Computed values

compound & case & theory & remark & longitudinal surface stress along the 5.11 Å edge of the surface cell (negative if compressive) [N/m] & surface stress ⊥ 5.11 Å cell edge (+ tensile, − compressive) [N/m] & abs. shear surface stress (along the 5.11 Å cell axis) [N/m] \\
\hline
freestanding Hf$_{0.5}$Zr$_{0.5}$O$_{2}$ membrane with (011) faces and 8 cation layers, derived from the monoclinic P21/c polymorph & alternating Hf/Zr layers, coverage of 1 H$_{2}$O per 38 Å² surface cell on each side & r2SCAN+rVV10 & not checked against measurements & -1.81 & 1.75 & 0.10 \\